crystal  symmetry  theory  colour CIELAB (L*)  colour CIELAB (a*)  colour CIELAB (b*)  colour CIELAB (C*)
CuRh$_{6}$Ti$_{5}$  No. 71  r²SCAN  77  1  -3  4
ZnIr$_{2}$Zr  No. 225  r²SCAN  75  17  2  17
PuGa6  P4/nbm  r²SCAN  82  0.00  -1  1
LaRh2GeBi  P4/nmm  r²SCAN  71  0.00  0.00  0.00
LaNi2Cu3  P6/mmm  r²SCAN  82  -1  4  4
Al$_{4}$Zn$_{4}$Sr$_{3}$  No. 217  r²SCAN  82  -1  4  4
Ga$_{3}$PtMg$_{4}$  No. 25  r²SCAN  88  0.00  5  5
ullmannite-type PdSbSe  -  r²SCAN  73  3  -4  5
La$_{4}$GeSb$_{2}$Te  No. 10  r2SCAN+rVV10  65  0.00  0.00  0.00
Ti8Cu3Ag  P4/mmm  r²SCAN  83  -3  4  5
GaNaPo$_{2}$  No. 140  r2SCAN+rVV10  70  1  3  3
Pt4In  I4/m  r²SCAN  85  -1  5  5
Au$_{5}$Cu  No. 123  r²SCAN  82  8  14  16
AlZn$_{3}$Ir$_{2}$Ca$_{2}$  No. 8  r²SCAN  81  -1  1  2
AlGa$_{2}$Y$_{2}$  No. 71  r²SCAN  75  1  2  2
Ni$_{3}$LaB  No. 74  r²SCAN  81  0.00  8  8